Simulation summary

Sc$_{4}$Al$_{3}$Ru (space group Im$\bar{3}$m); PET-OMat-S (machine-learned potential); bulk modulus K 93 GPa
Ta$_{3}$Sb (space group Pm$\bar{3}$n); r2SCAN meta-GGA; bulk modulus K 200 GPa
KNa3Ag8S6 (space group Cm); PET-OMAD-S (machine-learned potential); bulk modulus K 40 GPa
Ti$_{12}$In$_{2}$GaSn (space group P$\bar{6}$m2); DFT (PBEsol); bulk modulus K 123 GPa